Computed values

r²SCAN+rVV10 predicts that Cs3K3PbI8 (space group R-3m) has a 5p-projected electron count per Cs site in the occupied bands of 6.0, an occupied Cs 5p band center relative to the valence band maximum of -7.29 eV, a 3p-projected electron count per K site in the occupied bands of 6.0, an occupied K 3p band center relative to the valence band maximum of -12.56 eV, a 6s-projected electron count per Pb site in the occupied bands of 2.0 and an occupied Pb 6s band center relative to the valence band maximum of -6.47 eV.

r²SCAN+rVV10 gives CsBiSn2Br8 (space group P-1) a 5p-projected electron count per Cs site in the occupied bands of 6.0, an occupied Cs 5p band center relative to the valence band maximum of -7.38 eV, a 6s-projected electron count per Bi site in the occupied bands of 2.0, an occupied Bi 6s band center relative to the valence band maximum of -10.11 eV, a 6p-projected electron count per Bi site in the occupied bands of 2.0 and a 5s-projected electron count per Sn site in the occupied bands of 1.9.

DFT-r2SCAN predicts that La2Rh4InSb3 (space group P-4m2) has a 5s-projected electron count per In site in the occupied bands of 1.1, a barycentre of the filled part of the In 5s band referenced to the Fermi energy of -6.10 eV, a 5p-projected electron count per In site in the occupied bands of 2.0, a barycentre of the filled part of the In 5p band referenced to the Fermi energy of -3.13 eV, a 5s-projected electron count per Sb site in the occupied bands of 1.5 and a barycentre of the filled part of the Sb 5s band referenced to the Fermi energy of -10.25 eV.

DFT-r2SCAN gives Ni14ZnAl (space group Amm2) a 3d-projected electron count per Ni site in the occupied bands of 8.8, a barycentre of the filled part of the Ni 3d band referenced to the Fermi energy of -2.22 eV, a 3d-projected electron count per Zn site in the occupied bands of 9.9, a barycentre of the filled part of the Zn 3d band referenced to the Fermi energy of -7.73 eV, a 3p-projected electron count per Al site in the occupied bands of 2.8 and a barycentre of the filled part of the Al 3p band referenced to the Fermi energy of -4.57 eV.